Computed values

| formula | system | theory | remark | average high-frequency dielectric constant ε∞ |
|---|---|---|---|---|
| tetragonal ZrO2 (P42/nmc) whose cation sites are 3.12% Y and 3.12% Gd and whose O sites are 1.56% vacant for charge compensation | stress-free, one quasi-random Zr30YGdO63 cell | r²SCAN+rVV10 | not checked against measurements | 5.04 |
| Hf0.5Zr0.5O2:(Y,P) in the polar Pca2₁ phase, on 6.25% and 6.25% of cation sites respectively | stress-free, one quasi-random Hf14Zr14Y2P2O64 cell | r²SCAN+rVV10 | not checked against measurements | 4.69 |
| monoclinic (P21/c) ZrO2 with Sr on 6.25% of the cation sites and Ta on 12.5% of the cation sites | stress-free, one quasi-random Zr26Ta4Sr2O64 cell | LDA | not checked against measurements | 5.33 |
| Pca2_1 Hf0.5Zr0.5O2:(Al,Ti) with 6.25% Al and 3.12% Ti on the cation sublattice and 1.56% charge-compensating V_O on the O sublattice | stress-free, one quasi-random Zr15Hf14Al2TiO63 cell | r²SCAN+rVV10 | not checked against measurements | 4.84 |
| Hf0.5Zr0.5O2:(Zn,W) in the polar Pca2₁ phase, on 3.12% and 3.12% of cation sites respectively | stress-free, one quasi-random Hf15Zr15ZnWO64 cell | r²SCAN+rVV10 | not checked against measurements | 4.96 |
| Pca2₁ HfO2 with 18.8% Eu on cation sites, compensated by vacancies on 4.69% of O sites | stress-free, one quasi-random Hf26Eu6O61 cell | HSE06 | not checked against measurements; the polar phase is strongly distorted; a more distorted form of the stress-free polar phase is lower | 4.28 |
| t-ZrO2:Ca (P42/nmc) with 6.25% Ca on the cation sublattice and 3.12% charge-compensating V_O on the O sublattice | clamped to the polar phase's (001) plane at +2% biaxial strain, in its own lowest orientation, one quasi-random Zr30Ca2O62 cell | PBEsol | not checked against measurements; the tetragonal cell is distorted, and is tetragonal only on average | 5.37 |
| layer-doped t-HfO2 (P42/nmc, Y cation fraction 6.25%, adjacent cation planes parallel to the polar phase's ac plane filled in succession, charge compensated by vacancies on 1.56% of the O sublattice) | stress-free, Hf30Y2O63 cell | r2SCAN | not checked against measurements; the tetragonal cell is distorted, and is tetragonal only on average; the cell is held, and may deform if free | 4.66 |
| Hf0.5Zr0.5O2:Ga,Sc (P21/c monoclinic), Ga on 3.12% and Sc on 3.12% of cation sites, compensating vacancies on 1.56% of O sites | stress-free, one quasi-random Hf15Zr15GaScO63 cell | HSE06 | not checked against measurements | 4.35 |
| polar orthorhombic (Pca21) HfO2 with Tm on 6.25% of the cation sites and compensating vacancies on 1.56% of the O sites | stress-free, one quasi-random Hf30Tm2O63 cell | HSE06 | not checked against measurements | 4.36 |
| monoclinic (P21/c) ZrO2 with Tb on 12.5% of the cation sites and compensating vacancies on 3.12% of the O sites | stress-free, one quasi-random Zr28Tb4O62 cell | HSE06 | not checked against measurements | 4.38 |
| potassium-doped HfO2, monoclinic P21/c polymorph, 6.25% cation-site substitution, 4.69% of O sites vacant as compensation | stress-free, one quasi-random Hf30K2O61 cell | r2SCAN | not checked against measurements | 4.39 |